Calculated properties

r2SCAN+rVV10 gives the reaction CH3S* → CH3* + S* at a full inhibitor layer of methanethiol (bound by MeSH → CH3S* + ½ H2; 7.8 per nm²) on clean molybdenum (110) surface (1.54 nm² of surface per supercell) a Bader atomic charge of the Mo atom taking part in the reaction, at the transition state of 0.17 e, a Bader atomic charge of the C atom taking part in the reaction, at the transition state of -0.19 e and a Bader atomic charge of the S atom taking part in the reaction, at the transition state of -0.67 e.